Calculated properties

Task: estimate the WC result for Pd2AuCu3Sn6 in R3.
Answer: density of states within about 0.4 eV of the Fermi level 0.350 states/eV per atom

Q: What does DFT (PBE) give for the Te_Bi defect in InGa2As2Bi in P3m1 (1 of 4 replaced)?
A: The density of states within about 0.4 eV of the Fermi level is 0.195 states/eV per atom.

Q: What does DFT (PBE) give for Li4Mg8Ga3Ag in Pm-3m?
A: The density of states within about 0.4 eV of the Fermi level is 0.239 states/eV per atom and the energy of mixing from LiMg2Ag and LiMg2Ga in the Fm-3m structure is -17.20 meV/atom.

Q: What does GFN1-xTB (tight binding) give for the neutral Va_S defect (site 2 of 8) in TaWMo2S8 in P3m1 (36 atoms/cell) (remark: doubtful: it relaxed to a cell whose proportions differ from the given one's by over 8%)?
A: The density of states within about 0.4 eV of the Fermi level is 0.234 states/eV per atom.

Q: What does PBE+D3(BJ) give for ordered Hf0.5Ti0.5Te2 in C2/m?
A: The density of states within about 0.4 eV of the Fermi level is 0.410 states/eV per atom, the Drude plasma energy (mean over directions) is 2.943 eV, the resistivity times mean free path, ρλ (mean over directions) is 27.29 10⁻¹⁶ Ω m² and the energy of mixing from HfTe2 and TiTe2 in the P-3m1 structure is 12.94 meV/atom.

Q: What does DFT (PBE) give for IrCo2Ni in P3m1?
A: The density of states within about 0.4 eV of the Fermi level is 1.229 states/eV per atom, the spin polarisation near the Fermi level is -30.52 % and the largest spin moment on one atom is 1.759 μB.

Task: estimate the DFT (r2SCAN) result for the P_O defect (site 2 of 4) in RhPtO4 in P3m1 (1 of 16 replaced).
Answer: density of states within about 0.4 eV of the Fermi level 0.498 states/eV per atom

Task: estimate the AM05 result for TiVO4 in Pmn21.
Answer: density of states within about 0.4 eV of the Fermi level 0.353 states/eV per atom, spin polarisation near the Fermi level 86.00 % and largest spin moment on one atom 0.994 μB

Task: estimate the DFT (PBEsol) result for the Co_Ni defect in FeNiB2 in Amm2 (1 of 6 replaced).
Answer: density of states within about 0.4 eV of the Fermi level 0.461 states/eV per atom, spin polarisation near the Fermi level -6.60 %, net spin moment of the cell 4.206 μB and largest spin moment on one atom 0.788 μB

Task: estimate the DFT (PBE) result for the neutral Va_Ru defect in L12 NbRu3 (32 atoms/cell).
Answer: density of states within about 0.4 eV of the Fermi level 1.122 states/eV per atom

Task: estimate the SCAN result for N substituting for O (6-fold site) in SrRuO3 in I4/mcm (16.7% N).
Answer: density of states within about 0.4 eV of the Fermi level 0.281 states/eV per atom, spin polarisation near the Fermi level -69.16 %, net spin moment of the cell 0.977 μB and largest spin moment on one atom 0.347 μB

Q: What does DFT (r2SCAN) give for Hf2ZrGa in Pmm2?
A: The density of states within about 0.4 eV of the Fermi level is 0.872 states/eV per atom.

Task: estimate the vdW-DF result for a neutral Ge interstitial in GeSi7 in R3 (32-atom cell).
Answer: density of states within about 0.4 eV of the Fermi level 0.206 states/eV per atom

Task: estimate the PBE+D3(BJ) result for TaWMo2Se8 in P3m1.
Answer: density of states within about 0.4 eV of the Fermi level 0.203 states/eV per atom

Task: estimate the rSCAN result for Pt substituting for Ir in Mo3Ir in Pm-3n (12.5% Pt).
Answer: density of states within about 0.4 eV of the Fermi level 1.062 states/eV per atom

Q: What does DFT (PBEsol) give for Tl2WCl6 in Fm-3m (remark: doubtful)?
A: The density of states within about 0.4 eV of the Fermi level is 0.759 states/eV per atom.

Task: estimate the PBE+D3 result for the neutral H_i defect in ordered Al0.75In0.25 in R-3m (36-atom simulation cell, -1.5% equibiaxial strain parallel to (111)).
Answer: density of states within about 0.4 eV of the Fermi level 0.423 states/eV per atom

Q: What does DFT (PBEsol) give for CsOs2O6 in I41/amd?
A: The density of states within about 0.4 eV of the Fermi level is 0.634 states/eV per atom.

Task: estimate the DFT (LDA) result for the neutral Al_i defect in hexagonal close-packed aluminium (48 atoms/cell) (remark: doubtful).
Answer: density of states within about 0.4 eV of the Fermi level 0.435 states/eV per atom

Q: What does optB88-vdW give for the neutral Hf_Ta defect in HfTaSe4 in P-3m1 (24 atoms/cell)?
A: The density of states within about 0.4 eV of the Fermi level is 0.326 states/eV per atom.

Task: estimate the DFT (LDA) result for FeCoNi in Imm2 (remark: doubtful).
Answer: density of states within about 0.4 eV of the Fermi level 1.407 states/eV per atom

Task: estimate the LAK result for PtAgPb in Imma.
Answer: density of states within about 0.4 eV of the Fermi level 0.529 states/eV per atom

Task: estimate the DFT (LDA) result for MoAl5 in R-3c.
Answer: density of states within about 0.4 eV of the Fermi level 0.245 states/eV per atom

Task: estimate the DFT (r2SCAN) result for the neutral Ti_Mo defect in TiMo in Cmmm (32 atoms/cell).
Answer: density of states within about 0.4 eV of the Fermi level 1.103 states/eV per atom